Calculated properties

We ran r2SCAN on fluorine substituting for oxygen in amorphous indium gallium zinc oxide (In:Ga:Zn = 1:4:1) (charge -1, as a fluoride ion, with two electrons trapped near it, with F bonded to Ga at 1.90 Å, Ga at 2.11 Å) (remark: a learned potential made the glass; the ion has left its site, so it's more like an interstitial near a neutral vacancy) and found that its harmonic frequency of the defect's highest localized mode with the host clamped is 425 cm⁻¹ and its Bader effective charge of that F is -0.80 e.